Calculated properties

Task: estimate the HSE06 result for the vacancy-phosphorus pair (V_O–P_Si) in alpha-quartz silicon(IV) oxide (space group P3_221) (total spin moment of 1 μB in the 0 charge state and 0 μB in the -1 charge state, with a metastable structure in the -1 charge state) (remark: such values missed their lab check).
Answer: lattice relaxation energy in charge state 0, starting from the relaxed structure of charge state -1 1.39 eV, Huang–Rhys S of the final charge state 0 after a vertical transition at the geometry of charge state -1 36, effective phonon energy at charge 0, 0/-1 configuration coordinate 32 meV, lattice relaxation energy in charge state -1, starting from the relaxed structure of charge state 0 1.51 eV, Huang–Rhys S of the final charge state -1 after a vertical transition at the geometry of charge state 0 36 and effective phonon energy at charge -1, 0/-1 configuration coordinate 35 meV

Q: What does HISS give for an osmium interstitial (Os_i) in c-elemental silicon (net magnetization 1 μB (q = +1), 2 μB (q = 0)) (remark: such values missed their lab check)?
A: The lattice relaxation energy in charge state +1, starting from the relaxed structure of charge state 0 is 0.03 eV, the Huang–Rhys S of the final charge state +1 after a vertical transition at the geometry of charge state 0 is 1.3, the effective phonon energy at charge +1, +1/0 configuration coordinate is 22 meV, the lattice relaxation energy in charge state 0, starting from the relaxed structure of charge state +1 is 0.03 eV, the Huang–Rhys S of the final charge state 0 after a vertical transition at the geometry of charge state +1 is 1.3 and the effective phonon energy at charge 0, +1/0 configuration coordinate is 22 meV.

Q: What does HSE06 give for platinum at the gallium position (Pt_Ga) in wurtzite gallium mononitride (net magnetization 3 μB (q = 0), 2 μB (q = -1)) (remark: such values missed their lab check)?
A: The lattice relaxation energy in charge state 0, starting from the relaxed structure of charge state -1 is 0.65 eV, the Huang–Rhys S of the final charge state 0 after a vertical transition at the geometry of charge state -1 is 32, the effective phonon energy at charge 0, 0/-1 configuration coordinate is 17 meV, the lattice relaxation energy in charge state -1, starting from the relaxed structure of charge state 0 is 0.53 eV, the Huang–Rhys S of the final charge state -1 after a vertical transition at the geometry of charge state 0 is 24 and the effective phonon energy at charge -1, 0/-1 configuration coordinate is 17 meV.

Task: estimate the r2SCAN result for sulfur at the oxygen position (S_O) in monoclinic hafnium(IV) oxide (O site type: 3 × Hf at mean 2.08 Å, spin polarization 0 μB at q = 0 and 1 μB at q = -1) (remark: one charge would lose its carrier to a band; such values missed their lab check).
Answer: lattice relaxation energy in charge state 0, starting from the relaxed structure of charge state -1 0.49 eV, Huang–Rhys S of the final charge state 0 after a vertical transition at the geometry of charge state -1 9.8, effective phonon energy at charge 0, 0/-1 configuration coordinate 32 meV and effective phonon energy at charge -1, 0/-1 configuration coordinate 18 meV

Task: estimate the r2SCAN result for Te on O's site in beta-Ga2O3 (space group C2/m) (on the O site with 4 Ga neighbours at a mean 2.01 Å, net spin 0 μB at charge +6 and 1 μB at charge +5, in a metastable form at charge +5) (remark: it has rearranged away from the named sites; the same atoms are lower as another defect; one charge is never the lowest (negative U); an unsure charge correction; such values missed their lab check).
Answer: lattice relaxation energy in charge state +6, starting from the relaxed structure of charge state +5 1.66 eV, Huang–Rhys S of the final charge state +6 after a vertical transition at the geometry of charge state +5 34, effective phonon energy at charge +6, +6/+5 configuration coordinate 46 meV and effective phonon energy at charge +5, +6/+5 configuration coordinate 34 meV

Q: What does r2SCAN give for Bi on Si's site in beta-Si3N4 (space group P63/m) (net spin 1 μB at charge -2 and 0 μB at charge -3) (remark: it has rearranged away from the named sites; such values missed their lab check)?
A: The lattice relaxation energy in charge state -2, starting from the relaxed structure of charge state -3 is 1.41 eV and the lattice relaxation energy in charge state -3, starting from the relaxed structure of charge state -2 is 0.87 eV.

Task: estimate the DD-r2SCAN result for Hg on Ge's site in diamond-cubic Ge (space group Fd-3m) (net spin 2 μB at charge 0 and 1 μB at charge -1) (remark: the spin is unsure; depends on the cell's size; such values missed their lab check).
Answer: lattice relaxation energy in charge state 0, starting from the relaxed structure of charge state -1 0.03 eV, Huang–Rhys S of the final charge state 0 after a vertical transition at the geometry of charge state -1 2.4, effective phonon energy at charge 0, 0/-1 configuration coordinate 13 meV, lattice relaxation energy in charge state -1, starting from the relaxed structure of charge state 0 0.04 eV, Huang–Rhys S of the final charge state -1 after a vertical transition at the geometry of charge state 0 2.6 and effective phonon energy at charge -1, 0/-1 configuration coordinate 14 meV

Q: What does HISS give for the vacancy-carbon pair (V_Si–C_Si) in zincblende Si0.5Ge0.5 (space group F-43m) (chemically ordered alloy, total spin moment of 1 μ_B in the -1 charge state and 0 μ_B in the -2 charge state) (remark: the spin is unsure; the same atoms are lower as another defect; a lower electronic state was found; such values missed their lab check)?
A: The lattice relaxation energy in charge state -1, starting from the relaxed structure of charge state -2 is 0.21 eV, the Huang–Rhys S of the final charge state -1 after a vertical transition at the geometry of charge state -2 is 19, the effective phonon energy at charge -1, -1/-2 configuration coordinate is 11 meV, the lattice relaxation energy in charge state -2, starting from the relaxed structure of charge state -1 is 0.27 eV, the Huang–Rhys S of the final charge state -2 after a vertical transition at the geometry of charge state -1 is 21 and the effective phonon energy at charge -2, -1/-2 configuration coordinate is 13 meV.

Task: estimate the r2SCAN result for a tantalum interstitial (Ta_i) in 4H-carborundum (net magnetization 0 μB (q = +3), 1 μB (q = +2)) (remark: such values missed their lab check).
Answer: lattice relaxation energy in charge state +3, starting from the relaxed structure of charge state +2 0.39 eV, Huang–Rhys S of the final charge state +3 after a vertical transition at the geometry of charge state +2 12, effective phonon energy at charge +3, +3/+2 configuration coordinate 28 meV, lattice relaxation energy in charge state +2, starting from the relaxed structure of charge state +3 0.42 eV, Huang–Rhys S of the final charge state +2 after a vertical transition at the geometry of charge state +3 12 and effective phonon energy at charge +2, +3/+2 configuration coordinate 29 meV

Q: What does r2SCAN give for a vacancy of Si in Si2N2O (space group Cmc21) (net spin 1 μB at charge -1 and 0 μB at charge -2, in a metastable form at charge -2) (remark: one charge is never the lowest (negative U); such values missed their lab check)?
A: The lattice relaxation energy in charge state -1, starting from the relaxed structure of charge state -2 is 0.73 eV, the Huang–Rhys S of the final charge state -1 after a vertical transition at the geometry of charge state -2 is 11, the effective phonon energy at charge -1, -1/-2 configuration coordinate is 52 meV, the lattice relaxation energy in charge state -2, starting from the relaxed structure of charge state -1 is 1.10 eV, the Huang–Rhys S of the final charge state -2 after a vertical transition at the geometry of charge state -1 is 17 and the effective phonon energy at charge -2, -1/-2 configuration coordinate is 58 meV.

Task: estimate the DD-r2SCAN result for a gold interstitial (Au_i) in alpha-aluminum(III) oxide (total spin moment of 0 μB in the +1 charge state and 1 μB in the 0 charge state, with a metastable structure in the 0 charge state) (remark: one charge is never the lowest (negative U); it has rearranged away from the named sites; such values missed their lab check).
Answer: lattice relaxation energy in charge state +1, starting from the relaxed structure of charge state 0 2.30 eV, Huang–Rhys S of the final charge state +1 after a vertical transition at the geometry of charge state 0 62, effective phonon energy at charge +1, +1/0 configuration coordinate 33 meV, effective phonon energy at charge 0, +1/0 configuration coordinate 30 meV and full width at half maximum of the emission band at 0 K for hole capture at charge 0 0.68 eV

Q: What does r2SCAN give for Os on Zr's site in monoclinic ZrO2 (space group P21/c) (net spin 2 μB at charge 0 and 1 μB at charge -1) (remark: such values missed their lab check)?
A: The lattice relaxation energy in charge state 0, starting from the relaxed structure of charge state -1 is 0.74 eV, the Huang–Rhys S of the final charge state 0 after a vertical transition at the geometry of charge state -1 is 13, the effective phonon energy at charge 0, 0/-1 configuration coordinate is 46 meV, the lattice relaxation energy in charge state -1, starting from the relaxed structure of charge state 0 is 0.73 eV, the Huang–Rhys S of the final charge state -1 after a vertical transition at the geometry of charge state 0 is 13 and the effective phonon energy at charge -1, 0/-1 configuration coordinate is 44 meV.

Task: estimate the HISS result for Au on Ga's site in InGaZnO4 (space group P2/m) (with its cations ordered, net spin 1 μB at charge +1 and 0 μB at charge 0) (remark: such values missed their lab check).
Answer: lattice relaxation energy in charge state +1, starting from the relaxed structure of charge state 0 0.96 eV, Huang–Rhys S of the final charge state +1 after a vertical transition at the geometry of charge state 0 30, effective phonon energy at charge +1, +1/0 configuration coordinate 26 meV, lattice relaxation energy in charge state 0, starting from the relaxed structure of charge state +1 1.03 eV, Huang–Rhys S of the final charge state 0 after a vertical transition at the geometry of charge state +1 28 and effective phonon energy at charge 0, +1/0 configuration coordinate 32 meV